Computed values

compound  space group  functional  result
Rb2ZnPo2  Ibam  r2SCAN meta-GGA  theoretical energy gap 1.72 eV
W3NbS6Te2  Imm2  r²SCAN+D3(BJ)  theoretical energy gap 0.00 eV
HfSnPt2S8  C2/m  HSE06 hybrid DFT  theoretical minimum vertical band gap 1.456 eV
Zr2MnSi2  C2/m  MACE-MPA-0 (machine-learned potential)  minimum optical phonon frequency ω_min at the Γ point (imaginary modes negative) 106.2 1/cm
SnS2O8  C2/m  r²SCAN+rVV10  m_e* 0.74 m0
HgMoO4  P2/c  HSE06 hybrid DFT  mean distance d_avg of the 6 nearest atoms from the Hg site 2.410 Å
BaZrTiO5  C2/c  MACE-MPA-0 (machine-learned potential)  K_0 96 GPa
Mn2CuGa  P4/mmm  PET-OMat-S (machine-learned potential)  mean atomic volume 13.1 Å³/atom